DFT results

* MgAl2Te2Se2 (space group P1), at 600 K: r²SCAN+rVV10 ω at 50% κ_ph accumulation (100 nm grains) 44 cm^-1, ω at 90% κ_ph accumulation (100 nm grains) 97 cm^-1
* Mg2HfO4 (space group C2/m, No. 12), at 600 K: DFT-r2SCAN ω at 50% κ_ph accumulation (100 nm grains) 86 cm^-1, ω at 90% κ_ph accumulation (100 nm grains) 401 cm^-1
* AgGeSiP3 (space group Cm, No. 8), at 600 K: DFT-r2SCAN ω at 50% κ_ph accumulation (100 nm grains) 68 cm^-1, ω at 90% κ_ph accumulation (100 nm grains) 174 cm^-1
* BaSr2S3 (space group Immm, No. 71), at 300 K: r²SCAN+rVV10 ω at 50% κ_ph accumulation (100 nm grains) 73 cm^-1, ω at 90% κ_ph accumulation (100 nm grains) 136 cm^-1
* Fe(PO4)F (space group C2/c, No. 15), at 300 K: r²SCAN+U ω at 50% κ_ph accumulation (100 nm grains) 82 cm^-1, ω at 90% κ_ph accumulation (100 nm grains) 281 cm^-1
* ZnTiTeO6 (space group P-31c, No. 163), at 600 K: DFT-r2SCAN ω at 50% κ_ph accumulation (100 nm grains) 85 cm^-1, ω at 90% κ_ph accumulation (100 nm grains) 403 cm^-1
* Pr2ThS5 (space group Pnma), at 300 K: DFT-r2SCAN ω at 50% κ_ph accumulation (100 nm grains) 48 cm^-1, ω at 90% κ_ph accumulation (100 nm grains) 122 cm^-1
* Ba4YMn3O12 (space group R-3m), at 300 K: r²SCAN+U ω at 50% κ_ph accumulation (100 nm grains) 76 cm^-1, ω at 90% κ_ph accumulation (100 nm grains) 243 cm^-1
* ZnMnFe4O8 (space group F-43m, No. 216), at 600 K: r²SCAN+U ω at 50% κ_ph accumulation (100 nm grains) 87 cm^-1, ω at 90% κ_ph accumulation (100 nm grains) 235 cm^-1
* AgPtTeO6 (space group C2/c, No. 15), at 600 K: DFT-r2SCAN ω at 50% κ_ph accumulation (100 nm grains) 69 cm^-1, ω at 90% κ_ph accumulation (100 nm grains) 170 cm^-1
* Ca2Ag3RuO6 (space group C2/m, No. 12), at 600 K: DFT-r2SCAN ω at 50% κ_ph accumulation (100 nm grains) 124 cm^-1, ω at 90% κ_ph accumulation (100 nm grains) 253 cm^-1
* BiCuO3 (space group Pnma, No. 62), at 300 K: DFT-r2SCAN ω at 50% κ_ph accumulation (100 nm grains) 57 cm^-1, ω at 90% κ_ph accumulation (100 nm grains) 283 cm^-1
* Cu2InAlTe4 (space group I-4, No. 82), at 300 K: r²SCAN+rVV10 ω at 50% κ_ph accumulation (100 nm grains) 43 cm^-1, ω at 90% κ_ph accumulation (100 nm grains) 92 cm^-1
* ZnIn2SeS3 (space group P1, No. 1), at 600 K: r²SCAN+rVV10 ω at 50% κ_ph accumulation (100 nm grains) 42 cm^-1, ω at 90% κ_ph accumulation (100 nm grains) 79 cm^-1
* BaLaMnNbO6 (space group P1), at 300 K: r²SCAN+U ω at 50% κ_ph accumulation (100 nm grains) 59 cm^-1, ω at 90% κ_ph accumulation (100 nm grains) 217 cm^-1
* Cu2InAlSe4 (space group I-4), at 300 K: DFT-r2SCAN ω at 50% κ_ph accumulation (100 nm grains) 43 cm^-1, ω at 90% κ_ph accumulation (100 nm grains) 81 cm^-1
* La2Zn2SbAsO2 (space group P4mm, No. 99), at 300 K: DFT-r2SCAN ω at 50% κ_ph accumulation (100 nm grains) 66 cm^-1, ω at 90% κ_ph accumulation (100 nm grains) 332 cm^-1
* CaY2S4 (space group Fd-3m), at 300 K: r²SCAN+rVV10 ω at 50% κ_ph accumulation (100 nm grains) 58 cm^-1, ω at 90% κ_ph accumulation (100 nm grains) 170 cm^-1
* HoHO (space group F-43m, No. 216), at 600 K: DFT-r2SCAN ω at 50% κ_ph accumulation (100 nm grains) 112 cm^-1, ω at 90% κ_ph accumulation (100 nm grains) 186 cm^-1
* GeVO4 (space group I41md, No. 109), at 300 K: r²SCAN+U ω at 50% κ_ph accumulation (100 nm grains) 155 cm^-1, ω at 90% κ_ph accumulation (100 nm grains) 337 cm^-1
* LiVO(PO4) (space group Pnma, No. 62), at 600 K: r²SCAN+U ω at 50% κ_ph accumulation (100 nm grains) 96 cm^-1, ω at 90% κ_ph accumulation (100 nm grains) 843 cm^-1
* Rb2Sn(IO3)6 (space group R-3, No. 148), at 600 K: DFT-r2SCAN ω at 50% κ_ph accumulation (100 nm grains) 37 cm^-1, ω at 90% κ_ph accumulation (100 nm grains) 208 cm^-1
* BaTm2O4 (space group Pnma), at 600 K: DFT-r2SCAN ω at 50% κ_ph accumulation (100 nm grains) 72 cm^-1, ω at 90% κ_ph accumulation (100 nm grains) 147 cm^-1
* LiSrFeF6 (space group P21/c, No. 14), at 300 K: r²SCAN+U ω at 50% κ_ph accumulation (100 nm grains) 49 cm^-1, ω at 90% κ_ph accumulation (100 nm grains) 132 cm^-1